| compound | space group | system | functional | remark | result |
|---|---|---|---|---|---|
| NbPt8 | I4/mmm | - | v2-sregTM | - | N(E) within ~0.2 eV of EF 0.881 states/eV per atom |
| anti-ThCr2Si2-type La2BiO2 | - | - | LAK | - | N(E) within ~0.2 eV of EF 0.148 states/eV per atom |
| ordered NaHgGe0.5Sn0.5 | P-6m2 | - | DFT-LDA | - | N(E) within ~0.2 eV of EF 0.312 states/eV per atom |
| HfTiP | P-62m | +0.5% axial strain in the [11-20] direction | WC | - | N(E) within ~0.2 eV of EF 0.914 states/eV per atom |
| YMnCuAs2 | I-4m2 | - | GGA-PBEsol | not the ground state | N(E) within ~0.2 eV of EF 0.695 states/eV per atom; spin polarization ratio near the Fermi energy -32.69 %; largest local spin magnetic moment μ_spin 2.857 μB; MCA energy (positive for easy-axis anisotropy) -0.050 meV/atom; magneto-crystalline anisotropy energy (MAE) per volume (positive values favour an easy axis) -0.475 MJ/m³; mL (most magnetic element) 0.028 μB |
| In3GaN3Sb | P3m1 | +1.5% axial strain in the [0001] direction | N12 | - | N(E) within ~0.2 eV of EF 0.201 states/eV per atom |
| TiCoPtAl | Pmma | - | HSE06 hybrid DFT | - | N(E) within ~0.2 eV of EF 0.293 states/eV per atom |
| YSc2SnC | P4/mmm | - | HSE06 hybrid DFT | - | N(E) within ~0.2 eV of EF 0.414 states/eV per atom; G_VRH 81.58 GPa; polycrystalline Young's modulus (Hill) 192.7 GPa; elastic modulus C11 221.5 GPa; elastic modulus C12 53.94 GPa; elastic modulus C13 34.88 GPa |
| LaPd3B | Pm-3m | lattice parameters set to YbPd3B values | PBEsol+SOC | - | N(E) within ~0.2 eV of EF 0.858 states/eV per atom |
| Sr3Zn | P4/mmm | +3% biaxial strain in the (001) plane, other dimensions held | GGA-PBEsol | - | N(E) within ~0.2 eV of EF 0.969 states/eV per atom; mean Fermi velocity ⟨vF⟩ 3.309 10⁵ m/s; energy difference ΔE with respect to the unstrained lattice 7.549 meV/atom; mean in-plane stress (negative in compression) 1.139 GPa |
| Ba3GeAlSn2 | Imm2 | - | GGA-PBEsol | - | N(E) within ~0.2 eV of EF 0.507 states/eV per atom |
| VPb2 | P6222 | - | HSE12 | not the ground state | N(E) within ~0.2 eV of EF 0.441 states/eV per atom; spin polarization ratio near the Fermi energy 23.61 %; largest local spin magnetic moment μ_spin 3.339 μB |
| Fe5CoPd2Ni2 | P4/mmm | - | r2SCAN meta-GGA | - | N(E) within ~0.2 eV of EF 0.630 states/eV per atom; spin polarization ratio near the Fermi energy -57.20 %; largest local spin magnetic moment μ_spin 3.258 μB |
| Ga4NAs2P | R3m | P = 7.5 GPa | mBEEF | - | N(E) within ~0.2 eV of EF 0.051 states/eV per atom |
| Cr5Pb | Cmmm | - | GGA-PBEsol | - | N(E) within ~0.2 eV of EF 0.648 states/eV per atom |
| SrLa2Ni3Ag3 | P-62m | - | vdW-DF3-opt1 | - | N(E) within ~0.2 eV of EF 0.493 states/eV per atom |
| Au6NiBi | P4/mmm | - | OFR2 | - | N(E) within ~0.2 eV of EF 0.389 states/eV per atom |
| Fe3Co2Pt | P-3m1 | - | r2SCAN meta-GGA | - | N(E) within ~0.2 eV of EF 0.911 states/eV per atom; spin polarization ratio near the Fermi energy -70.89 %; largest local spin magnetic moment μ_spin 3.144 μB |
| Hf5TaGeC3 | P3m1 | - | r²SCAN-L | - | N(E) within ~0.2 eV of EF 0.471 states/eV per atom |
| Mg5RhCu | P4/mmm | - | r²SCAN+SOC | - | N(E) within ~0.2 eV of EF 0.378 states/eV per atom |
| TaW3 | Immm | -3% isotropic strain within the (100) plane | EV93 | - | N(E) within ~0.2 eV of EF 0.376 states/eV per atom; mean Fermi velocity ⟨vF⟩ 7.674 10⁵ m/s |
| Ca2Fe2Cu | Immm | - | AM05 | not the ground state | N(E) within ~0.2 eV of EF 1.287 states/eV per atom; spin polarization ratio near the Fermi energy -67.40 %; largest local spin magnetic moment μ_spin 2.303 μB |
| ScSi2 | Cmcm | on the lattice of ScGe2 | GAM | doubtful: it relaxed to a cell whose proportions differ from the given one's by over 8% | N(E) within ~0.2 eV of EF 0.415 states/eV per atom |
| B2 MnNi | Pm-3m | - | r2SCAN meta-GGA | - | N(E) within ~0.2 eV of EF 0.526 states/eV per atom; mean Fermi velocity ⟨vF⟩ 4.716 10⁵ m/s; spin polarization ratio near the Fermi energy -42.04 %; largest local spin magnetic moment μ_spin 3.844 μB |